DFT results

1. rhombohedral ordered Cu3Se1.5S0.5 (space group R3, #146): PBEsol average volume per atom 15.8 Å³/atom
2. hexagonal As1 Bi1 K4 Na2 (space group P-6m2, #187): r²SCAN0 average volume per atom 35.5 Å³/atom
3. Cu2AgAl3 (space group P4/mmm): PBEsol D(E) averaged from about 0.2 eV below to about 0.2 eV above EF 0.346 states/eV per atom, single-crystal elastic constant C11 124.5 GPa, single-crystal elastic constant C12 115.4 GPa, single-crystal elastic constant C13 113.5 GPa, single-crystal elastic constant C33 101.4 GPa, single-crystal elastic constant C44 -0.60 GPa
4. tetragonal Sc3Pt2Mg intermetallic (space group P4/mmm, #123): MACE-MPA-0 (machine-learned potential) bulk modulus B 70 GPa
5. monoclinic Ag3Cu2 intermetallic (space group C2/m, #12): EAM (force field) average volume per atom 15.4 Å³/atom
6. rhombohedral AuInS2 (gold indium sulfide) (space group R-3m, #166), [0001] axis strained uniaxially by -1%: r2SCAN length of lattice vector a 3.903 Å, cell parameter along the c axis 21.69 Å, ρ_calc 6.546 g/cm3, average nearest-neighbor distance ⟨dNN⟩ 2.358 Å, minimum first-shell coordination distance d_min of In 2.624 Å, d_max from In to its first coordination shell 2.624 Å
7. NiAu4In (space group P4/mmm), on the lattice of NiAu4Ag: LDA computed E_gap 0.00 eV
8. cubic perovskite barium metasilicate: HSE06 computed E_gap 3.33 eV